DFT results

A neutral O vacancy (site 1 of 4) in Gd3BiO7 (Cmcm) (44-atom cell) was studied in r²SCAN, where its total magnetic moment per cell equals 84 μ_B and its highest spin magnetic moment among all atomic sites equals 6.755 μ_B.